Within one-shot HSE06 on r²SCAN+rVV10 orbitals and geometries, a free-standing Hf0.5Zr0.5O2 slab (parent phase: polar orthorhombic Pca21, orientation: (001), cation layers: 3) (polar along c, Hf and Zr ordered in alternate layers, positive face with 2 adsorbed H2O minus 1 H⁺, negative face with 2 adsorbed H2O plus 1 H⁺, all per 26 Å²) (remark: not checked against measurements; the bare film is only metastable) is found to have a H2O adsorption energy per cell relative to the bare film (negative = favorable) of -7.453 eV.